DFT results

1. Ru(EtCp)(dmpd) adsorbed on Ru(0001) precovered with 10.1 H per nm², 1.59 nm² cell, dmpd: 2,4-dimethylpentadienyl: rev-vdW-DF2 (remark: the search may have missed a lower arrangement of the layer) shortest H–Ru bond length between adsorbate and surface 2.00 Å, longest Ru–C bond in the adsorbed species 2.22 Å, maximum C–C bond distance in the adsorbate 1.53 Å